Calculations on the 197Au Mössbauer effect in tetragonal Au2BaGe2 (space group I4/mmm, #139) with DFT (r2SCAN) yield a ΔEQ(Au) of 0.32 mm/s, an Au-site Vzz of 3.02 ×10²¹ V/m² and an Au-site field-gradient asymmetry parameter of 0.00.
With DFT (r2SCAN), we obtain for monoclinic CuIr2Ca8 (space group Cm, #8) an Ir-site Vzz of -10.2 ×10²¹ V/m², an Ir-site field-gradient asymmetry parameter of 0.13, a modulus of the iridium nuclear quadrupole coupling e²Qq/h of 201 MHz and a highest nuclear quadrupole resonance frequency of iridium of 101 MHz.
Calculations on monoclinic MoMnSe4 (space group Cm, #8) with DFT (r2SCAN) yield a Néel point of 381 K.
Calculations on Ca8Pt2Sn (space group C2/m) with DFT (r2SCAN) yield a Pt-site Vzz of 7.10 ×10²¹ V/m² and a Pt-site field-gradient asymmetry parameter of 0.68.
With DFT (r2SCAN), we obtain for the point defect Si(O) in a-Si36.36O45.45N18.18 (mean over sites, Fermi level at the valence band's top, against Si and O2 molecules) (remark: the same calculation in HSE06 failed its lab check in oxides; a learned potential made the glass) an E_form for charge state +2 of 5.88 eV, an E_form for charge state +1 of 6.45 eV, an E_form for charge state 0 of 7.59 eV, an E_form for charge state -1 of 10.57 eV and an E_form for charge state -2 of 14.50 eV.
Calculations on P(C)-P(C) in diamond (C) with hybrid DFT (HSE06) (remark: P_C–P_C(-1) is lower with its parts further apart) yield a net spin magnetic moment ms at defect charge -1 of 1 μ_B.
With r2SCAN + spin-orbit coupling, we obtain for tetragonal CuRh9Fe2 (space group P4/mmm, #123) an orbital moment per Fe atom (M ∥ c) of 0.061 μ_B and a local orbital moment on Fe for spin quantisation along the a axis of 0.058 μ_B.
Calculations on monoclinic PaSr4N4 (space group C2/m, #12) with r2SCAN+rVV10 yield a cell volume per atom of 20 Å³ per atom.
With r2SCAN + spin-orbit coupling, we obtain for orthorhombic Co6Fe5Mn (space group Immm, #71) an orbital moment per Mn atom (M ∥ c) of 0.014 μ_B and a Mn orbital moment for magnetization along the b axis of 0.014 μ_B.
With r2SCAN + spin-orbit coupling, we obtain for positive charge carriers (holes) in příbramite (CuSbSe2) (remark: The undoped crystal's own electrons and holes change the coefficient by 10 μV/K or more up to 10¹⁸ per cm³ at 600 K and up to 10²⁰ at 900 K, and the second set's often at heavier doping and lower temperature too. Those values, of which some even have their sign reversed, hang on the gap, and on giving electrons and holes the same relaxation time. r2SCAN usually makes a gap too narrow) a maximum S²σ/τ at room temperature for abs(S) ≥ 100 μV/K of 11 ×10¹⁰ W/(m K² s).
With HSE06 + spin-orbit coupling, we obtain for conduction electrons in half-Heusler RuVSb a thermopower at room temperature for a doping level of 1e+18 cm⁻³ of -633 μV/K, a thermopower at room temperature for a doping level of 1e+19 cm⁻³ of -435 μV/K, a thermopower at room temperature for a doping level of 1e+20 cm⁻³ of -242 μV/K and a thermopower at room temperature for a doping level of 1e+21 cm⁻³ of -91 μV/K.
Calculations on a neutral S vacancy in Cs2LiNbS4 (space group P-1) (site 2i at 0.38 0.06 0.83, S-rich) with r2SCAN+rVV10 yield a formation energy before relaxation of 4.21 eV and a net moment change of 0.0 μ_B.
With GW (G0W0@r2SCAN), we obtain for rhombohedral AlInZn3O6 (space group R3m, #160) a computed Eg^dir of 3.83 eV, a computed SOC-corrected band gap of 3.82 eV and a computed minimum direct band gap with spin-orbit coupling of 3.82 eV.
With DFT (r2SCAN), we obtain for Rb2LiVO4 (space group Cmc21) (at 300 K) a percent of heat-carrying phonon scattering due to four-phonon processes of 14 and a percent of lattice heat conduction due to interband phonon tunneling of 27.
With HSE06 + spin-orbit coupling, we obtain for Rb2Au3Tl (space group Pmma) an intrinsic thermopower at room temperature with a scattering rate proportional to the density of states of -2 μV/K.
Calculations on tetragonal AgCaBa (space group I4mm, #107) with DFT (r2SCAN) yield a plasma energy of 3.44 eV, an rms electron group velocity at EF of 4.89 ×10⁵ m/s, a bulk resistivity × electron mean free path of 21.9 ×10⁻¹⁶ Ω m², a lowest Drude plasma frequency of 2.85 eV, a largest principal plasma frequency of 3.70 eV and a best-axis ρλ of 18.9 ×10⁻¹⁶ Ω m².
With DFT (r2SCAN), we obtain for the 193Ir Mössbauer effect in monoclinic IrNiHf2 (space group P21/m, #11) a ΔEQ(Ir) of 3.86 mm/s, an Ir-site Vzz of 25.0 ×10²¹ V/m² and an Ir-site field-gradient asymmetry parameter of 0.05.
With DFT (r2SCAN), we obtain for NiIrAu (space group P4/nmm) a modulus of the iridium nuclear quadrupole coupling e²Qq/h of 17.8 MHz, a highest nuclear quadrupole resonance frequency of iridium of 8.90 MHz, an Au-site Vzz of 7.98 ×10²¹ V/m², an Au-site field-gradient asymmetry parameter of 0.00, a modulus of the gold nuclear quadrupole coupling e²Qq/h of 106 MHz and a highest nuclear quadrupole resonance frequency of gold of 52.8 MHz.
With r2SCAN + spin-orbit coupling, we obtain for tetragonal ZnPt2V (space group I4/mmm, #139) a V orbital moment for magnetization along [0 1 0.47] of 0.033 μ_B, a Pt orbital moment for magnetization along [0 1 0.47] of 0.007 μ_B, a local orbital moment on V for spin quantisation along the a axis of 0.032 μ_B and a local orbital moment on Pt for spin quantisation along the a axis of 0.005 μ_B.
Calculations on F on O's site in ZnZrNb2O8 (space group P2) (site 2e at 0.28 0.8 0.81) with r2SCAN with HSE06 band edges yield a (+1/0) charge transition level below the CBM of 0.61 eV and a (0/-1) charge transition level below the CBM of 0.53 eV.
With r2SCAN+rVV10, we obtain for triclinic PuHgI3 (space group P-1, #2) a Hg-site Vzz of -6.00 ×10²¹ V/m², a Hg-site field-gradient asymmetry parameter of 0.72, a modulus of the mercury nuclear quadrupole coupling e²Qq/h of 56.1 MHz and a highest nuclear quadrupole resonance frequency of mercury of 30.4 MHz.
With DFT (r2SCAN), we obtain for monoclinic Zn2LaCa6 (space group C2/m, #12) a La-site Vzz of -7.58 ×10²¹ V/m², a La-site field-gradient asymmetry parameter of 0.18, a modulus of the lanthanum nuclear quadrupole coupling e²Qq/h of 37.7 MHz, a highest nuclear quadrupole resonance frequency of lanthanum of 8.06 MHz, a Zn-site Vzz of -1.63 ×10²¹ V/m² and a Zn-site field-gradient asymmetry parameter of 0.43.
Calculations on orthorhombic Cr3CAs (space group Cmcm, #63) with r2SCAN + spin-orbit coupling yield a MAE density of 0.17 MJ/m³, a magneto-crystalline anisotropy energy E_MCA of 0.023 meV per magnetic atom, an anisotropy field of 0.79 T, a magnetic hardness parameter of 0.84 and a theoretical maximum energy product of 61 kJ/m³.
Calculations on the point defect Ag(Ge) in zinc-blende GeSi with DD-RSH-CAM yield a (-1/-2) charge transition level above the VBM of 0.96 eV and a (-1/-2) charge transition level below the CBM of 0.04 eV.
With DFT (r2SCAN), we obtain for orthorhombic Au5RhMg6 (space group Cmmm, #65) a Rh-site field-gradient asymmetry parameter of 0.45.
With r2SCAN + spin-orbit coupling, we obtain for trigonal Ga2Ca2Se2S3 (space group P-3m1, #164) an intrinsic carrier density at 600 K of 1.2e+14 cm⁻³.
Calculations on orthorhombic BiVO4(010) on BaMg2Sb2(0001) with r2SCAN+rVV10 with HSE06 band edges (remark: this method missed its lab check) yield an electron barrier from BaMg2Sb2 into BiVO4 of -0.85 eV.
Calculations on tetragonal IrNi3Sr2As4 (space group P-4m2, #115) with DFT (r2SCAN) yield an Ir-site Vzz of -8.25 ×10²¹ V/m² and an Ir-site field-gradient asymmetry parameter of 0.00.
Calculations on the point defect V(Ti)^{0} in tetragonal TiPbO3 (space group P4mm, #99) (Ti-rich) with DFT (r2SCAN) (remark: ends as Pb on Ti's site beside a vacancy of Pb) yield an energy of formation of 12.0 eV.
With r2SCAN + spin-orbit coupling, we obtain for Cr8Co (space group I4/mmm) a MAE density of -0.085 MJ/m³ and a magneto-crystalline anisotropy energy E_MCA of -0.0067 meV per magnetic atom.
With r2SCAN with HSE06 band edges, we obtain for the point defect Ca(Na) in monoclinic NaCaSiO4H (space group P21, #4) a (+1/-1) charge transition level above the VBM of 4.71 eV and a (+1/-1) charge transition level below the CBM of 1.58 eV.
Calculations on Y2Pt4AuGa3 (space group P-4m2) with DFT (r2SCAN) yield an Au-site Vzz of -16.6 ×10²¹ V/m², an Au-site field-gradient asymmetry parameter of 0.00, a modulus of the gold nuclear quadrupole coupling e²Qq/h of 219 MHz and a highest nuclear quadrupole resonance frequency of gold of 110 MHz.